Calculated properties

When an O atom (bonded to 3 In and 1 Zn at 1.98 to 2.33 Å) in amorphous InGaZnO4 (cooled at 270 K/ps) (defect-free, quenched sample 1) is calculated with r²SCAN (remark: such values missed their lab check; a learned potential made the glass), the oxygen-17 quadrupolar coupling C_Q is 3.72 MHz and the quadrupolar asymmetry is 0.43.